Ba2OTe (P4/nmm) by PBEsol -> formation enthalpy -2.25 eV/atom
rhombohedral ordered Cd0.25Hg0.75Se0.25Te0.75 (#160) by r2SCAN -> formation enthalpy -0.30 eV/atom
hexagonal Ti6RhTe2 (#189) by mBEEF -> formation enthalpy -0.58 eV/atom
Rh2AlB2 (I4/mmm) by MACE-MPA-0 (machine-learned potential) -> formation enthalpy -0.44 eV/atom
tetragonal ordered CaCuSb0.75As0.25 (#107) by r²SCAN+SOC -> formation enthalpy -0.76 eV/atom
monoclinic ordered Cd0.25Hg0.75S0.25Se0.25Te0.5 (#8) by HSE06 -> formation enthalpy -0.36 eV/atom
orthorhombic NaSe3 (#44) by SevenNet-0 (machine-learned potential) -> formation enthalpy -0.40 eV/atom
hexagonal ordered Ba1.5Ca1.5SrTa2O9 (#174) by r2SCAN -> formation enthalpy -3.25 eV/atom